DFT results

LaPd₂Sb₂ (Cmme), Ca_La, on 1 of 6 sublattice sites by DFT-r2SCAN -> lattice parameter along the a axis 6.595 Å, length of lattice vector b 6.606 Å, c lattice constant 10.53 Å, average nearest-neighbor distance at the 18-coordinate dopant site 3.587 Å, atomic volume change ΔΩ/Ω_0 -0.165 %
Y₂ZrPd₉ (P4/mmm), In_Pd (site 4 of 4), on 1 of 18 sublattice sites by SevenNet-0 (machine-learned potential) -> substitution energy 0.68 eV
Na₅Li₃ (Im-3m) by AM05 -> mean atomic volume 30.5 A^3/atom
Hf₃Zr₂S₉Se (P3m1), V_S⁰ (site 5 of 9), 45-atom host supercell, chemical potentials taken from the elemental phases by SevenNet-0 (machine-learned potential) (remark: doubtful: it includes the strain energy of another functional's geometry) -> formation enthalpy 2.43 eV